Ta2W5 in R-3m by DFT (r2SCAN) => volume 16 Å^3/atom
PdTiGe in #189, +1.2% biaxial strain in the (0001) plane by DFT (r2SCAN) => calculated band-gap energy 0.0 eV
MgCd2Pd3Zn2 in Immm by DFT (r2SCAN) => average nearest-neighbor distance around Cd (CN = 12) 2.836 Å
AuLiBa₂As₂ in #187, -1% biaxial strain in the (10-10) plane by PET-OMat-S (machine-learned potential) => E_strained − E_unstrained 1.601 meV atom⁻¹, half-trace of the in-plane stress tensor (compression negative) -0.928 GPa